{"formula": "4H-SiC", "sg": "P63mc, hexagonal", "case": "Ir_i center, net spin 0 μB at charge +1 and 1 μB at charge 0", "xc": "DFT (r2SCAN)", "remark": "such barriers missed their lab check, and real ones can be far lower", "classical capture barrier from the configuration-coordinate curves (electron capture at charge +1) [eV]": 0.88, "Marcus capture barrier (electron capture at charge +1) [eV]": 0.16, "Marcus capture barrier (hole capture at charge 0) [eV]": 0.23}
{"formula": "Cl-loss channel forming HfCl3(PH3)⁻ in DEA to gaseous HfCl4(PH3)", "xc": "ωB97M-V//ωB97X-D3(BJ)", "remark": "not checked against measurements; a ground state's spin is unsure", "thermochemical threshold energy at 0 K [eV]": 4.05}
{"formula": "diamond (C)", "case": "C_i center, in its lowest form at each charge", "xc": "hybrid DFT (HSE06)", "relaxation volume (charge +1, Fermi level at the valence band top) [Å³]": 10.3, "relaxation volume (charge +1, Fermi level at the conduction band bottom) [Å³]": 11.1, "slope of the formation energy with tensile biaxial strain in the (001) plane (charge +1, Fermi level at the valence band top, minimum over orientations) [meV/%]": -782, "slope of the formation energy with tensile biaxial strain in the (001) plane (charge +1, Fermi level at the valence band top, maximum over orientations) [meV/%]": -228, "slope of the formation energy with tensile strain under uniaxial stress along [110] (charge +1, Fermi level at the valence band top, minimum over orientations) [meV/%]": -387, "slope of the formation energy with tensile strain under uniaxial stress along [110] (charge +1, Fermi level at the valence band top, maximum over orientations) [meV/%]": -113}
{"formula": "Ti(NH2)F2* → TiF2* + NH2* on N/Ti-terminated TiN(100)", "xc": "harmonic transition-state theory on rev-vdW-DF2", "remark": "this method missed its lab check on barriers", "log10 of the forward rate constant in s⁻¹ (200 °C)": -0.6, "log10 of the forward rate constant in s⁻¹ (300 °C)": 1.7, "log10 of the forward rate constant in s⁻¹ (400 °C)": 3.4, "log10 of the backward rate constant in s⁻¹ (300 °C, per site at unit coverages)": 10.0}
{"formula": "reaction CaBr⁻(g) → Ca(g) + Br⁻(g)", "xc": "ωB97M-V//ωB97X-D3(BJ)", "remark": "not checked against measurements", "dissociation energy at 0 K [eV]": 1.43}
{"formula": "OH-terminated α-cristobalite SiO2(101) (4.9 single silanols/nm²)", "case": "etch step (*O)2(*S)SiF + HF(g) + H2O(g) → (*O)(*S)SiF2 + *OH + H2O(g) (HF breaking the Si-O back bond, with H2O as the proton's relay; S in place of one of the site's O neighbours), 1.63 nm² cell", "xc": "ωB97M-V//r2SCAN+rVV10 with a CCSD(T) cluster correction", "remark": "r2SCAN+rVV10 missed its lab check on barriers", "activation barrier (from the adsorbed state) [eV]": 1.28, "transition-state energy (relative to the separated reactants) [eV]": 0.22, "reverse barrier (from the adsorbed products) [eV]": 0.42}
{"formula": "the second intermediate in the aqueous cleavage of the Hf-O bond of Hf(OH)3-OAl(OH)2(H2O) (a cluster model of doped or mixed HfO2) by H2O2 (keeping its O-O bond)", "case": "3 further explicit waters, etchant at 1 mol/L, a path on which the metal first binds the new group; at this point: with the bond whole and a new group other than water on the metal", "xc": "ωB97M-V/SMD//B3LYP-D4", "Hf-O Wiberg bond order (bond to the leaving group)": 0.39, "intrinsic atomic orbital charge on the central Hf [e]": 1.72, "intrinsic atomic orbital charge on the leaving O [e]": -0.87}
{"formula": "a-Al2O3 (7.2 OH/nm²)", "case": "surface O atom (bonded to H and Al, and to Si of the adsorbate; donating an H bond to Cl; 0.5 Å below the adsorbate-free surface's top heavy atom) beside reacted SiMe2Cl2 (split into C2H6ClSi (on O) and Cl (with no bond to the surface)), coverage 0.90 per nm²", "xc": "r2SCAN on r2SCAN+rVV10 geometries", "remark": "one small patch, and a learned potential made the glass; the surface is metastable, as it has a lower form; other products may be lower", "Bader charge of O (ground state) [e]": -1.54, "Bader charge of O (with the core hole, counting its charge) [e]": -0.93}
{"formula": "Si2N2O on (001) silicon", "case": "Si atom (bonded to 3 N at 1.68 to 1.78 Å and 1 Si at 2.30 Å; 0.8 Å into the amorphous Si2N2O from the interface) in a stack", "xc": "PBEsol ΔSCF on HSE06 geometries", "remark": "atoms' shifts narrowly missed their lab check; one small model of the interface; the frozen core made Si's shifts 12% too large in test molecules; includes this model's interface dipole", "core-level Si 2p binding-energy shift (relative to the mean line inside the Si) [eV]": 1.26, "initial-state part of the Si 2p shift (relative to the mean line inside the Si) [eV]": 0.43, "final-state (screening) part of the Si 2p shift (relative to the mean line inside the Si) [eV]": 0.83}
{"formula": "interstitial B at the Σ5 (310)[001] symmetric tilt grain boundary in fluorite CoSi2", "case": "1.12 solute atoms per nm²", "xc": "LAK + Landauer transport", "remark": "the same calculation in r2SCAN missed its lab check on pure metals' clean boundaries; a lower structure may exist; may not be converged", "specific resistance added to the clean boundary's [fΩ m²]": 0.51, "specific resistance [fΩ m²]": 2.98, "mean electron reflection probability [%]": 70.1, "Landauer conductance per area [×10¹⁵ S/m²]": 0.2350}
{"formula": "polar orthorhombic (Pca21) ZrO2 with Ta on 3.12% of the cation sites and N on 1.56% of the anion sites", "case": "stress-free, one quasi-random Zr31TaO63N cell", "xc": "hybrid DFT (HSE06)", "mean static permittivity (at fixed strain)": 25.1, "static permittivity along the long axis a (at fixed strain)": 21.1, "static permittivity along b (at fixed strain)": 27.1, "static permittivity along the polar axis c (at fixed strain)": 27.3}
{"formula": "bixbyite-structure In2O3(111) fluorinated to 3.4 F per nm²", "case": "reaction In* + F* + CH4(g) → In(CH3)* + HF(g) at a top In atom (originally bonded to 3 O and 3 F), 1.78 nm² cell", "xc": "r2SCAN+rVV10", "remark": "not checked against measurements; a state may be metastable", "reaction energy of the ligand's uptake [eV]": 2.09}